Calculated properties

ordered Hg$_{0.25}$Zn$_{0.75}$Se (space group R3m, rhombohedral); r2SCAN meta-GGA; average volume per atom 24.3 Å3/atom
Na$_2$SrPbCl$_6$ (space group R3, rhombohedral); mBJ; CBM effective mass 2.67 m0
ZrNbW (space group Imma); r2SCAN meta-GGA; average volume per atom 19.3 Å3/atom
MgAg$_2$SiS$_4$ (space group P$\bar{4}$2m, tetragonal); r2SCAN meta-GGA; volumetric mass density 3.794 g/cc; average nearest-neighbor distance 2.285 angstrom; lattice parameter along the a axis 5.438 angstrom; length of lattice vector c 5.867 angstrom; average nearest-neighbor distance at the 4-coordinate Si site 2.142 angstrom